Br transfer from adsorbed SiBr3N(CH3)2 to the Mo/Si-terminated tetragonal MoSi2(110) surface to give SiBr2N(CH3)2* and Br*
functional: r²SCAN+rVV10//rev-vdW-DF2
remark: the same calculation in rev-vdW-DF2 missed its lab check; further bonds break past the saddle
apparent activation energy relative to the gas-phase reactant: -2.00 eV

CH3OH* → CH2OH* + H* step on the (0001) facet of Ru precovered with 1.3 hfac per nm², 1.59 nm² cell, hfac: hexafluoroacetylacetonate
functional: r²SCAN+rVV10//rev-vdW-DF2
remark: the same calculation in rev-vdW-DF2 missed its lab check on clean surfaces' barriers; any barrier to entering the layer is left out
apparent activation energy relative to the gas-phase reactant: -0.58 eV

reaction Mo(N(CH3)2)4* → Mo(CH3NCH2)(N(CH3)2)3* + H* on Mo(110) precovered with 5.7 CH3 per nm², 1.75 nm² cell
functional: r²SCAN+rVV10//rev-vdW-DF2
remark: the same calculation in rev-vdW-DF2 missed its lab check on clean surfaces' barriers; any barrier to entering the layer is left out
apparent activation energy relative to the gas-phase reactant: -0.52 eV

dissociation of SiH3OCH(CH2N(CH3)2)(CH3)* into SiH2OCH(CH2N(CH3)2)(CH3)* and H* on Ni(111)
functional: RPBE//rev-vdW-DF2
remark: the path may rise further; it probably has a faster way to split; only an estimate, as no saddle converged
apparent activation energy relative to the gas-phase reactant: 0.80 eV

AlI* → Al* + I* step on Al/Rh-terminated RhAl(110) carrying a preadsorbed oxygen density of 8.9 per nm², 1.01 nm² cell
functional: r²SCAN+rVV10//rev-vdW-DF2
remark: the same calculation in rev-vdW-DF2 missed its lab check on clean surfaces' barriers; the surface itself rearranges; may include a further rebuilding of the surface; any barrier to entering the layer is left out
apparent activation energy relative to the gas-phase reactant: -3.71 eV

the reaction SiHCl3* → SiCl3* + H* on Si-terminated C54-TiSi2(111) precovered with 3.9 (Cp) per nm², 1.82 nm² cell
functional: RPBE//rev-vdW-DF2
remark: the layer has a lower arrangement that the search missed; DFT didn't follow the whole path; the saddle is mainly another motion than the bond's breaking
apparent activation energy relative to the gas-phase reactant: 2.51 eV

HCOOH* → HCO* + OH* on PF3-precovered Ir(111) (2.9 PF3/nm²), 1.03 nm² cell
functional: r²SCAN+rVV10//rev-vdW-DF2
remark: the same calculation in rev-vdW-DF2 missed its lab check on clean surfaces' barriers; any barrier to entering the layer is left out
apparent activation energy relative to the gas-phase reactant: -0.60 eV

surface reaction CH3CH2I(ads) → CH3CHI(ads) + H(ads) on Cp-covered Rh(111) (1.9 Cp nm⁻²), 1.57 nm² cell
functional: RPBE//rev-vdW-DF2
remark: any barrier to entering the layer is left out; only an estimate, as no saddle converged; a reactant or product has no intact minimum; further bonds break past the saddle
apparent activation energy relative to the gas-phase reactant: 0.79 eV